First-principles data

Crystal & Space group & Case & Method & Remark & Formation energy E$_{f}$ [eV] \\
\hline
copper zinc tin sulfide & P-42c & neutral Zn self-interstitial, 32-atom host supercell, chemical potentials taken from the elemental phases & DFT-LDA & doubtful: it includes the strain energy of another functional's geometry & 1.09 \\
TiV$_{3}$ & Fm-3m & neutral vanadium vacancy (next to 4 Ti and 4 V), supercell of 32 atoms, under vanadium-rich conditions & DFT (PBEsol) & - & 1.28 \\
BaPtAl$_{6}$ & P4/mmm & neutral Pt on the Al site (5-fold site), 32-atom host supercell, chemical potentials taken from the elemental phases & PET-OMAD-S (machine-learned potential) & - & -1.91 \\
Pt$_{6}$PdSn & P4/mmm & neutral Pd vacancy, 32-atom host supercell, chemical potentials taken from the elemental phases & OFR2 & doubtful: it includes the strain energy of another functional's geometry & 1.01 \\
MgScPd$_{6}$ & P4/mmm & neutral Pd on the Mg site, 32-atom host supercell, chemical potentials taken from the elemental phases & DFT (PBEsol) & - & 1.73 \\
Ga$_{4}$P$_{3}$As & P222$_{1}$ & neutral P on the As site, 32-atom host supercell, chemical potentials taken from the elemental phases & DFT (PBEsol) & - & -0.20 \\
SrAu4Sb & F-43m & neutral Sb-on-Au antisite, 24-atom cell, from the pure elements & DFT (PBEsol) & - & 0.39 \\
HfTi$_{6}$Sn$_{4}$ & R-3m & neutral Hf vacancy, 44-atom host supercell, chemical potentials taken from the elemental phases & r2SCAN+SOC & doubtful: it includes the strain energy of another functional's geometry & 2.25 \\
Mg$_{4}$PdAg$_{2}$Sn & R-3m & neutral Ag vacancy, 32-atom host supercell, chemical potentials taken from the elemental phases & r2SCAN+rVV10 & - & 0.35 \\
BaMg6Sn2 & P4/mmm & neutral Ba vacancy, 36-atom cell, from the pure elements & HSE06 hybrid DFT & doubtful: it includes the strain energy of another functional's geometry & 3.32 \\
Sc$_{5}$Sb$_{4}$Bi & Immm & neutral Sc vacancy (site 1 of 3), 30-atom host supercell, chemical potentials taken from the elemental phases & DFT (PBEsol) & - & 3.55 \\
epsilon carbide (Fe$_{3}$C) & - & neutral Fe vacancy, supercell of 24 atoms, under carbon-rich conditions & r2SCAN meta-GGA & - & 1.90 \\
Zr$_{5}$CN$_{4}$ & Immm & neutral Zr vacancy (site 1 of 3), 30-atom host supercell, chemical potentials taken from the elemental phases & r2SCAN meta-GGA & - & 2.98 \\
Ti$_{2}$CN & P-1 & neutral C vacancy (site 1 of 2), 24-atom host supercell, chemical potentials taken from the elemental phases & HSE06 hybrid DFT & doubtful: it includes the strain energy of another functional's geometry & 1.22 \\
SnGe$_{4}$S$_{2}$Te$_{3}$ & Cm & neutral Te vacancy (site 1 of 3), 30-atom host supercell, chemical potentials taken from the elemental phases & r2SCAN meta-GGA & - & 1.92 \\
Y$_{2}$ZrPd$_{9}$ & P4/mmm & neutral Pd vacancy (site 2 of 4), 24-atom host supercell, chemical potentials taken from the elemental phases & HSE06 hybrid DFT & doubtful: it includes the strain energy of another functional's geometry & 1.82 \\